At the r2SCAN level, Ni [Pm-3n] shows a magnetic moment per atom of 0.7 μB per atom. Measurements on Ni (fcc, Fm-3m) find a saturation moment per atom of 0.6 μB.
At the HSE06 level, AuCu2Y3 [P4/mmm] shows a DOS within ~0.2 eV of E_F of 0.467 states/eV per atom.
At the PBEsol level, Mn5Fe2Ni7 [P4/mmm] (+1.2% biaxial strain in the (001) plane) shows an out-of-plane strain normal to (001) of -1.334 %.
At the HSE06 level, CuVO2 [P63/mmc] (remark: doubtful: the run may have ended in a false, metastable or unconverged electronic or spin state) shows a magnetic moment per atom of 0.0 μB per atom.